Calculated properties

* cubic CoCu₆O₈ (Fm3̄m, #225): r2SCAN+U nearest neighbours (Cu–O) 1.88 Å, nearest neighbours (Co–O) 2.20 Å
* monoclinic Zn₂Ru₂La₂C (C2/m, #12): r²SCAN colour CIELAB (L*) 78, colour CIELAB (a*) 0.00, colour CIELAB (b*) -1, colour CIELAB (C*) 1